LaTiPO in #129, substitutional yttrium impurity at the lanthanum site (Y_La), 1 out of 8 by r²SCAN+SOC => mean density of states in a window of roughly ±0.4 eV centred on E_F 0.446 states/eV per atom
orthorhombic lanthanum titanium trioxide in #62, substitutional fluorine impurity at the oxygen site (F_O) (5-fold site), 8.33% F doping by r²SCAN+SOC => mean density of states in a window of roughly ±0.4 eV centred on E_F 0.515 states/eV per atom
UOs2 in #194 by BEEF-vdW => mean density of states in a window of roughly ±0.4 eV centred on E_F 1.851 states/eV per atom
Ta2NbMoSe8 in P-6m2 by r²SCAN => mean density of states in a window of roughly ±0.4 eV centred on E_F 0.514 states/eV per atom